crystal  space group  system  theory  remark  result
Sr16V12O39  P1  -  r²SCAN  -  ΔH$_f$ -3.03 eV atom⁻¹
BiWSbO$_6$  C2, monoclinic  -  r2SCAN+rVV10  -  electron DOS mass 2.88 mₑ; density of states effective mass of holes m$_{dh}$ 4.14 mₑ; minimum energy separation to the next conduction band for states near the CBM 0.94 eV; electron effective mass in the lightest direction 0.67 mₑ; electron effective mass in the heaviest direction 23.82 mₑ; abs(E$_c$↑ − E$_c$↓) 0.00 eV
CaMg$_{28}$Cd$_2$ZnO$_{32}$  I4/mmm, tetragonal  -  r2SCANh  -  magnetic moment 0.00 Bohr magnetons per atom
Sc$_2$MnNi$_3$  R-3m, rhombohedral  -  r²SCAN  -  crystallographic density D$_x$ 6.26 g/cm3; energy above the convex hull of competing phases -13 meV/atom; E$_{coh}$ 4.64 eV atom⁻¹; density of states at the Fermi level 0.73 per eV per atom
BaCa$_2$Au$_4$  P-1, triclinic  -  r²SCAN  -  magnetic moment 0.00 Bohr magnetons per atom
chalcopyrite lithium indium ditelluride  I-42d, tetragonal  -  the study of doping limits (r2SCAN+rVV10, against HSE06's band edges)  -  n-type Fermi-level pinning position below the conduction band edge 0.47 eV
CaPt$_4$Ga$_2$(321) surface  I4/mmm, tetragonal  -  r²SCAN  -  surface energy 1.01 J m-2
TaRuB  Pmma  (311) surface  the study of adsorption in BEEF-vdW (on RPBE's structures)  -  Bayesian error estimate for the CO adsorption energy (BEEF-vdW) 0.21 eV
ordered Sr$_{0.25}$Ca$_{0.75}$O  Pm-3m, cubic  -  r²SCAN  -  high-frequency dielectric constant ε$_∞$ (r2SCAN) 3.53
Ce2CuGe  Pmn21  -  r²SCAN  -  ΔH$_f$ -0.53 eV atom⁻¹
Hf2Nb2C3  R-3m  (10-14) surface  r²SCAN  -  work function 3.31 eV
Na$_2$Hf(OH)$_6$  R-3, rhombohedral  -  r2SCAN+rVV10  -  crystallographic density D$_x$ 3.84 g/cm3; energy above the convex hull of competing phases 11 meV/atom; E$_{coh}$ 4.47 eV atom⁻¹
tetragonal neodymium orthovanadate  -  -  r²SCAN  -  crystallographic density D$_x$ 4.93 g/cm3; energy above the convex hull of competing phases -251 meV/atom
CoO2  I4/m  -  HSE  -  computed band gap E$_g$ 1.81 eV
CdSnS  P21/m  -  r2SCAN+rVV10  -  magnetic moment 0.00 Bohr magnetons per atom
Ta3W13  Amm2  -  r²SCAN  -  magnetic moment 0.00 Bohr magnetons per atom
TiMo3As4  Pm  (011) surface  r²SCAN  on the second side of (011), next to Mo and Ti  r2SCAN activation energy for dissociation of adsorbed H$_2$O 0.58 eV; H$_2$O dissociation TS energy (r2SCAN) -0.389 eV; E$_{FS}$(H$_2$O dissociation, adjacent fragments, r²SCAN) -1.59 eV
SmCo4Sn6  I-42m, no. 121  -  r2SCAN+rVV10  -  ΔH$_f$ -0.18 eV atom⁻¹
Zr$_3$Sn$_2$  P4/mbm, tetragonal  -  r²SCAN  -  modulus of rigidity (G) 67 GPa; E-modulus 167 GPa
Zn$_8$In$_7$BP$_8$S$_8$(012) surface  P1, triclinic  -  r²SCAN  may be polar  surface energy 0.75 J m-2
In$_{15}$WSe$_{16}$S$_8$  P1, triclinic  -  r2SCAN+rVV10  -  average volume per atom 32.3 Å3/atom
B$_2$C$_{18}$O$_4$F$_{12}$  P2$_1$/c, monoclinic  -  r²SCAN  -  ΔH$_f$ -1.09 eV atom⁻¹
Heusler Co$_2$NbGa(110) surface  -  -  r²SCAN  on (110), next to Co and Nb  r2SCAN activation energy for dissociation of adsorbed H$_2$ 0.06 eV; E$_{FS}$(H$_2$ dissociation, adjacent fragments, r²SCAN) -2.02 eV; H$_2$ dissociation TS energy (r2SCAN) -0.37 eV
K$_2$BeGeTe$_4$  I-42m, tetragonal  -  HSE  -  computed band gap E$_g$ 1.08 eV